* tetragonal Sc4Ag3Zn3 (space group #123): r²SCAN formation energy from the elements -0.3 eV atom⁻¹
* Sc2GaN (space group P63/mmc): r²SCAN formation energy from the elements -1.3 eV atom⁻¹